## bare, unpassivated (-111) surface of the monoclinic polymorph of HfO2, C atom (in C2F3O2; bonded to 3 F and C) of reacted CF3COOH (split into C2F3O2 (on Hf) and H (on O)), at a coverage of 0.76/nm²
PBEsol ΔSCF on r2SCAN+rVV10 geometries results
remark: not checked against measurements; other products may be lower
C 1s binding energy shift relative to C bonded to 3 F and C in gas-phase CF3COOH: -1.62 eV

## clean β2(2×4) reconstruction of InAs(001), reaction In(CH3)3(g) → In(CH3)2* + CH3* (dissociative adsorption) at the two atoms of one dimer (bare As and bare As), outermost-layer dimer, 2.96 nm² slab cell
HSE06-D3(BJ)//r2SCAN+rVV10 results
remark: r2SCAN+rVV10 missed its lab check on barriers; a barrierless path may exist
barrier height referenced to the adsorbed state: 1.15 eV
E_TS − E(separated reactants): 0.24 eV
reverse barrier: 2.08 eV
overall reaction barrier, maximum energy rise from any state to a subsequent state: 1.15 eV

## otherwise hydrogen-covered silicon (110) face, band of the Si-H stretch of SiH bonded to three Si (2 modes per cell) beside the reacting site before the step AsH3(g) → AsH2* + H* (at two bonded surface atoms (bare Si and bare Si)), cell area 1.3 nm²
rev-vdW-DF2 results
average length of the bonds undergoing the stretching vibration: 1.509 angstrom

## Ga-Zn-O in the amorphous phase (Ga:Zn at. ratio 5:1), O atom (bonded to 3 Ga; 3.18 Å from the defect) at an O vacancy (charge +2; the missing O was bonded to 3 Ga; nearest metals Ga at 1.8 Å, Ga at 2.4 Å, Ga at 2.6 Å, Ga at 2.9 Å and Ga at 3.3 Å)
r²SCAN results
remark: such values missed their lab check; a learned potential made the glass; includes a lasting rearrangement of the glass
C_Q (e²qQ/h) of ¹⁷O: 5.82 MHz
asymmetry parameter of the nuclear quadrupole interaction: 0.16

## OOH on PF3/Ru(0001) at a precoverage of 2.9 PF3/nm², surface cell area 1.02 nm²
RPBE//rev-vdW-DF2 results
remark: the same calculation in rev-vdW-DF2 missed its lab check on clean surfaces; an adsorbed state may be short-lived
formation energy relative to H2O(g) and H2(g): 3.32 eV

## Bi atom occupying an Ir site in amorphous Ir45Ta55, mean of the per-site values
PBEsol on r2SCAN geometries results
remark: not checked against measurements; a learned potential made the glass; only 1 site gave a value; sites were chosen for an easy hop of the host's atom
energy gained on bringing an Ir vacancy from far away to a neighbouring site: 0.35 eV
migration barrier into a neighboring Ir vacancy: 0.32 eV

## the aqueous oxidation of the In-As bond of In(OH)2(H2O)-AsH2 (a cluster model of InAs) by H2O2, 4 further explicit waters, etchant at 1 mol/L, multistep oxidation
B3LYP-D4/C-PCM results
remark: this method missed its lab check; B3LYP-D4 and ωB97M-V disagree, so the saddle may be misplaced; the metal has fewer neighbors than in many solids, so may react far more easily than its film; the metal may hold too few waters; ωB97M-V's barriers on metals are below measured ones
free energy difference at 25 °C between the two points that fix the ωB97M-V barrier (upper minus lower): 92.9 kJ mol⁻¹

## Ca/Zr co-doped BaTiO3 perovskite (2 Ca replacing Ba and 2 Zr replacing Ti per 8 f.u.), one fully relaxed SQS supercell, Cm symmetry, a_pc ≤ b_pc ≤ c_pc
PBEsol results
remark: not checked against measurements; its symmetry isn't settled
unit-cell dimension a: 3.979 angstrom
b lattice parameter: 3.979 angstrom
lattice parameter c: 4.123 angstrom
unit-cell volume per formula unit (V/Z): 65.29 Å³
mean metal–anion–metal bridging angle between octahedra: 170.8 deg
maximum lattice angle deviation from 90°: 0.4 deg

## 4H-SiC (P63mc), Li on C's site, 4H polytype, quasi-cubic (k) C site, charge +1, Li relaxed off the site, like an interstitial beside a vacancy, no free-carrier scattering, 1e20 defects/cm³, averaged over directions
HSE06 (partly with r2SCAN force constants) + T-matrix and Boltzmann transport results
remark: the same calculation in r2SCAN missed its lab check on dopants that give free carriers; the defect's scattering is probably a little low; from a small supercell, whose images affect the defect strongly
lattice thermal conductivity (T = 300 K, boundary mean free path Λ_b = 20 nm): 22.1 W/m·K
lattice thermal conductivity (T = 300 K, boundary mean free path Λ_b = 100 nm): 41.4 W/m·K
lattice thermal conductivity (T = 300 K, boundary mean free path Λ_b = 1000 nm): 67.8 W/m·K

## GaN(0001), with three F for every four top Ga atoms, ligand transfer F* + Hhfac → hfac* + HF, which hands hfac to a top Ga atom (originally bonded to 3 N and 3 F), 1.40 nm² cell
transition-state theory on ωB97M-V//r2SCAN+rVV10 results
remark: r2SCAN+rVV10 missed its lab check on barriers; a higher saddle may lie on the way; other bonds change too; the polar slab has an unscreened field; the products lie above the transition state
log10 k (k in s⁻¹) at 150 °C, starting from the adsorbed state: 7.4
log10 k (k in s⁻¹) at 250 °C, starting from the adsorbed state: 8.4
log10 k (k in s⁻¹) at 350 °C, starting from the adsorbed state: 9.1

## Si-H cleavage reaction between the NH2O⁻ anion and SiGe in aqueous media (cluster model: SiH2(GeH3)-H), 3 additional explicit H₂O, etchant at 1 mol L⁻¹, associative reaction path
ωB97M-V/C-PCM//B3LYP-D4 results
remark: this method missed its lab check; the change with temperature is unreliable
per-bond log10 TST rate (rate in s⁻¹) for 1 M etchant at T = 80 °C: 1.9

## the aqueous oxidation of the Si-Si bond of Si(OH)3-SiH2PH2 (a cluster model of phosphorus-doped silicon) by peracetic acid, 3 further explicit waters, etchant at 1 mol/L, multistep oxidation
ωB97M-V/C-PCM//B3LYP-D4 results
remark: this method missed its lab check
free energy of the pre-reaction complex with respect to the isolated reactants at 25 °C: 19.3 kJ mol⁻¹
free energy of TS1 (Si–O formation with H transfer) relative to the isolated reactants at 25 °C: 83.2 kJ mol⁻¹
relative Gibbs energy of intermediate 1 (adduct, 25 °C, separated reactants = 0): 64.8 kJ mol⁻¹
G(INT2, adduct) − G(separated reactants) at 25 °C: 47.6 kJ mol⁻¹
third-transition-state Gibbs energy measured from the separated reactants, for formation of the Si-O bond, breaking of the Si-Si and O-O bonds and transfer of H, 25 °C: 74.5 kJ mol⁻¹
ΔG of the product complex vs. separated reactants (25 °C): -539.2 kJ mol⁻¹

## O vacancy near the amorphous La2O3/amorphous SiO2 interface, 4-coordinated site (all La) in amorphous La2O3, 4.1 Å away from interface 1
TASK results
remark: one site in one model; a nearby site is lower; a lower state of another sort isn't counted; a lower structure may be missing; the same calculation in HSE06 missed its lab check
(+2/+1) charge transition level above the a-La2O3 VBM: 2.79 eV

## ZnO (P63mc) with Be on 1.39% of the Zn sites (5.9×10²⁰ cm⁻³), periodic array of neutral dopants, at the undoped r2SCAN lattice, no spin-orbit coupling
LAK on r2SCAN geometries results
remark: not checked against measurements
shift of the valence band maximum on doping, referenced to the host atomic cores: -0.024 eV
valence-band-edge spectral weight after doping: 97 %
Be contribution to the valence band maximum: 0.0 %
dopant-induced CB edge shift (host-core reference): 0.006 eV
CBM spectral weight: 100 %
Be contribution to the conduction band minimum: 0.4 %

## Ge–O cleavage reaction GeF3–OSi(OH)3 + HF + H3O⁺ in water (germanium silicate cluster model), reactants plus 3 explicit H2O, preformed etchant complex conc. 1 M, associative mechanism
LC-ωPBE-D3(BJ)/SMD//B3LYP-D4 results
remark: this method missed its lab check
Gibbs free energy barrier at 25 °C (largest rise from the reactants or any preceding minimum): 36.9 kJ mol⁻¹
log10 of the pseudo-first-order Eyring rate constant per bond in s⁻¹ at 25 °C and 1 mol/L preassociated etchant: 6.3

## α-Al2O3 (R-3c), Zn_Al-Hf_Al, charge -1, spin 1/2, about C1 symmetry, nucleus: Al with 6 O at 1.85 to 2.00 Å, 3.52 Å from the atom with the most spin
DD-PBE0 on HSE06 geometries results
²⁷Al C_Q: -5.32 MHz
∫(ρ↑ − ρ↓) dV over the atom's Voronoi cell: 0.005 electrons

## an O vacancy near the interface of HfO2 on GaN(0001), 3.0 Å into the amorphous HfO2 from interface 1, the Ga face, (0001), of GaN against HfO2, at a site bonded to 3 Hf
HSE06 results
remark: one site in one model; shallow levels aren't counted; the defect moves or rebonds away from this site; a lower structure may be missing
q (E_VBM ≤ E_F ≤ E_CBM, GaN): 2 e

## zinc-blende SiGe (F-43m), P on Si's site next to interstitial F, an ordered alloy, charge 0, Cs symmetry, local vibrational mode: the 2nd highest of 7, mostly of atoms other than the defect's F and P
RPBE at r2SCAN's lattice results
harmonic vibrational frequency (64-site supercell, single k-point): 424 1/cm

## Ti_1 on Al(100)
r2SCAN+rVV10 results
remark: functionals disagree on its spin
adatom–Al bond length (shortest) at the most stable site: 2.70 angstrom
adatom height at the lowest-energy site, relative to the outermost atom of the clean surface: 1.72 angstrom
Hirshfeld spin moment (absolute value) of the adsorbed atom at its global-minimum adsorption site: 1.86 μB

## YF3(010), ligand transfer F* + TiCl4 → Cl* + TiFCl3, which hands Cl to a top Y atom (originally bonded to 8 F), 1.66 nm² cell
HSE06-D3(BJ)//r2SCAN+rVV10 results
remark: r2SCAN+rVV10 missed its lab check on barriers; a higher saddle may lie on the way; a lower path may exist; a more strongly bound state lies off this path; the saddle may be that of another motion
overall activation energy with desorption included, taken as the largest climb from any state to a later one: 1.09 eV

## Mo(110), with half a layer of O in threefold hollows (2×1), one impact of a neutral 25 eV Xe atom, incident along the normal, aimed at a point 0.1 Å from the highest Mo atom, on a line that passes 1.77 Å from O 1.1 Å above the top and 1.78 Å from O 1.1 Å above the top, slab at 0 K
PBEsol on r2SCAN geometries results
remark: not checked against measurements; one trajectory, not a mean
reaction energy for initial slab + free projectile → relaxed slab + outgoing species at rest: 0.34 eV

## adsorbed Pd atom on Si-terminated PdSi(001) (MnP type), most stable termination, unreconstructed
r²SCAN results
remark: not checked against measurements; its lowest form is 2 × Si vacancy plus 2 × Si adatom plus Pd adatom; a lower form of the defect may exist; may depend on the cell's size; may not be converged with the cell's size; this ideal face wouldn't be stable in equilibrium
effective formation energy at 300 °C relative to the stoichiometric bulk crystal: -2.03 eV

## Al1 N1 Ti2 (P63/mmc), interstitial F (F_i) diffusion, highest saddle point for diffusion in the (001) plane, F coordinated by 3 Al and 1 Ti
r²SCAN results
lower vibrational energy ħω of F perpendicular to the migration path (host atoms fixed): 25 meV
energy ħω of the higher of the two F modes transverse to the diffusion path (frozen lattice): 44 meV

## interstitial Ti in a-SiOₓ with stoichiometry parameter x = 1.5, q = +1 e, averaged over the simulation cells
PBEsol on r2SCAN geometries results
remark: not checked against measurements; the glass is a bond-switching model; charge or spin leaves the guest in some cells; an electronic state is unsure
E_m for migration 10 Å away from the lowest-energy site: 1.80 eV

## regular Si-Si bond with added H and F near the interface of Si4O5N2 on Si(001), 1.0 Å from interface 1 on the Si side
HSE06 results
remark: one site in one model; not checked against measurements
energy released on binding free H and F atoms, with the system held at charge +2 throughout: 8.37 eV
energy released on binding free H and F atoms, with the system held at charge 0 throughout: 6.94 eV
binding energy (positive if bound) relative to a free H atom and a free F atom (Fermi level at the VBM of Si): 7.04 eV
binding energy (positive if bound) relative to a free H atom and a free F atom (Fermi level at mid-gap of Si): 6.94 eV
binding energy (positive if bound) relative to a free H atom and a free F atom (Fermi level at the CBM of Si): 6.94 eV

## elementary step MoF5(ads) + SiI3(ads) → MoF4(ads) + SiFI3(ads) on Si-terminated hexagonal MoSi2(10-11)
r2SCAN+rVV10//rev-vdW-DF2 results
remark: the same calculation in rev-vdW-DF2 missed its lab check; the surface itself rearranges; an adsorbate has partly split; the path's real top is probably higher; only an estimate, as no saddle converged
E_a relative to separately adsorbed reactants: 2.38 eV

## yttrium aluminum garnet (Y3Al5O12), Li_Al, 24d Wyckoff site with 4 oxygen neighbors, average site–O distance 1.77 Å
r²SCAN results
remark: the spin is unsure
number of unpaired electrons (q = -1): 1
number of unpaired electrons (q = -2): 0.0

## pristine (111) facet of Au, ordered monolayer of the thiol C6H5F9S (R-SH → RS* + ½ H2, R = 1H,1H,2H,2H-perfluorohexyl), coverage 3.43 molecules nm⁻², 1 per surface cell
optB88-vdW on rev-vdW-DF2 geometries results
remark: this kind of calculation missed its lab check; without the metal adatoms that real thiolates bind; such changes were mostly too negative; noisy by about 0.05 eV; without the herringbone reconstruction
overlayer-induced change in work function ΔW: 0.25 eV

## diamond (C), N_C-Be_C, lowest-energy structure taken separately for each charge
HSE06 results
change in defect formation energy at -1.5% volumetric strain under hydrostatic deformation, charge state 0: 140 meV
change in defect formation energy at +1.5% volumetric strain under hydrostatic deformation, charge state 0: -141 meV
change in defect formation energy at -2% biaxial strain in the (001) plane, most favorable orientation, charge state 0: 191 meV
change in defect formation energy at +2% biaxial strain in the (001) plane, most favorable orientation, charge state 0: -440 meV
formation energy at -1% strain under [110] uniaxial stress relative to the unstrained crystal, charge state 0, energetically most favourable orientation: 22 meV
formation energy at +1% strain under [110] uniaxial stress relative to the unstrained crystal, charge state 0, energetically most favourable orientation: -118 meV

## amorphous-phase In2O3, In atom (bonded to 4 O and 1 H; to 5 O without the defect; 2.39 Å from the defect) at an O vacancy holding two H (charge +2; as one H on metal and a hydroxyl; the missing O was bonded to 4 In; nearest metals In at 2.0 Å, In at 2.3 Å, In at 2.4 Å, In at 2.9 Å and In at 4.0 Å)
r²SCAN results
remark: not checked against measurements; a learned potential made the glass; without the cell's charged background, about 0.2 eV higher per unit of positive charge; with the core hole its sign may differ
initial-state ΔBE(In 1s) vs. the In mean in the defect-free film: 0.39 eV
initial-state ΔBE(In 1s) vs. the same atom without the defect: 0.51 eV

## In1 P1, Pt_In, charge +1, spin 1, about Cs symmetry, nucleus: P with 1 Pt at 2.32 Å and 3 In at 2.61 to 2.64 Å, 2.32 Å from the atom with the most spin
HSE06 results
remark: the ground state is unsure; rough, as it's sensitive to the k-mesh; the isotropic part lacks core polarization
eigenvalue of A(³¹P) closest to zero: -5.94 MHz
intermediate-magnitude principal value of the ³¹P hyperfine tensor: 17.2 MHz
strongest principal phosphorus-31 hyperfine coupling: 30.9 MHz

## amorphous InGaZnO_x (In/Ga/Zn molar ratio 2/1/3), O atom (neighbours Zn at 1.90 Å (which has 4 O), Zn at 1.93 Å (4 O), In at 2.11 Å (6 O)), no defects, quench #4, broadening = 1 eV, energy calibrated to expt. ZnO peak
LAK with a full core hole on r2SCAN geometries results
remark: such values missed their lab check; a learned potential made the glass
O K-edge XANES onset energy at σ = 0.25 Mb: 531.86 eV
absorption-weighted mean photon energy ⟨E⟩ at the O K edge from 528 to 548 eV: 538.31 eV
photon energy of the 1st of 3 absorption maxima at the oxygen K edge: 534.3 eV
O K-edge photoabsorption peak location (no. 2 of 3): 537.0 eV
oxygen K-edge NEXAFS peak position (3rd peak out of 3): 545.5 eV